DFT results

| Formula | Case | Theory | Remark | ⁷⁵As principal hyperfine coupling constant of smallest magnitude [MHz] | ⁷⁵As A-tensor principal value (second largest in magnitude) [MHz] | Arsenic-75 hyperfine tensor eigenvalue with the largest absolute value [MHz] |
|---|---|---|---|---|---|---|
| ZB GaAs | complex of an As vacancy and antisite Ga on the As sublattice (VAs–GaAs), charge +2, spin 1/2, about Cs symmetry, nucleus: As with 4 Ga at 2.39 to 2.47 Å, 3.98 Å from the atom with the most spin, mean of 2 alike | hybrid DFT (HSE06) | probably depends on the cell's size; the isotropic part lacks core polarization; in a test radical the isotropic part was over 25% off the all-electron value | -0.78 | 0.94 | 18.6 |